Computed values

crystal & space group & case & functional & remark & result \\
\hline
Al$_3$Ir intermetallic & P6$_3$/mmc & substitutional Al on the Ir sublattice paired with a single Ir vacancy & PBEsol + transition-state theory with r2SCAN vibrations & the same calculation in r2SCAN missed its lab check on diffusion in compounds; its lowest form is Al vacancy plus 2 × Al on Ir's site; a lower path may exist; may depend on the cell's size; may not be converged with the cell's size; the crystal distorts easily, so it may depend on the cell; an unusually large prefactor, for which the harmonic approximation is untested & log10 D$_{defect}$ (cm²/s) at 300 °C, in-plane (⊥ c) -28.8 \\
osmium silicide (OsSi) & Pm$\bar{3}$m & interstitial osmium & r2SCAN + transition-state theory with r2SCAN vibrations & this method missed its lab check on diffusion in compounds; a lower path may exist; uses lower magnetic states in which it wasn't relaxed & log10(D$_{defect}$ / cm² s⁻¹) at 300 °C -9.5 \\